Computed values

a rearranged form of amorphous SiO2 with F, after adsorbing 1.4 HF per nm², 1.45 nm² cell
functional: r²SCAN+rVV10
remark: a rebuilt layer, which a real surface needn't reach; from a provisional projection; one patch of a glass that a learned potential made
mean F-Si ICOHP (added F bonded to 1 Si): -9.11 eV
mean F-Si bond order ICOBI (added F bonded to 1 Si): 0.68

Si0.5Ge0.5(100)-(2×1) with one H per dimer atom, after adsorption of 2.4 HF per nm², periodic surface cell, 1.23 nm² in area
functional: r²SCAN+rVV10
remark: a rebuilt layer, which a real surface needn't reach; from a provisional projection; one random arrangement of the alloy
mean F-Si ICOHP (added F bonded to 1 Si): -8.67 eV
mean F-Si bond order ICOBI (added F bonded to 1 Si): 0.68

mixed H/F-terminated Si(110), made from the one-H-per-top-Si-atom surface by replacing 7.2 H per nm² with F, periodic surface cell, 1.25 nm² in area
functional: r²SCAN+rVV10
remark: from a provisional projection
mean F-Si ICOHP (added F bonded to 1 Si): -8.03 eV
mean F-Si bond order ICOBI (added F bonded to 1 Si): 0.65